r2SCAN gives NaHfZr2O6 [Cm] (remark: doubtful: the cell and its end members may not have kept one structure) an energy of mixing ΔE_mix (reference states: NaZr₃O₆ and NaHf₃O₆, both in space group Cm) of -12.24 meV per atom.